Calculated properties

Compound & System & Theory & Remark & Quadrupole coupling C_Q of ¹⁷O [MHz] \\
\hline
low-density amorphous InGaZnO$_{4}$ (5.24 g/cm³) & O atom (bonded to 2 In and 1 Ga; 3.54 Å from the defect) at interstitial H (charge +1; as a hydroxyl; nearest metals Zn at 2.5 Å, In at 2.7 Å, Ga at 3.2 Å, Ga at 3.4 Å and Zn at 3.5 Å) & HSE06 on r2SCAN geometries & such values missed their lab check; a learned potential made the glass & 4.28 \\